First-principles data

formula  symmetry  system  functional  remark  total spin moment ms of the cell [Bohr magnetons]  largest local magnetic moment (spin contribution) [Bohr magnetons]
WMoSSe2Te  P3m1  Sb-on-Se substitution (Sb_Se) (site 2 of 4), 1-in-12 replacement  DFT-LDA  doubtful  0.000  0.000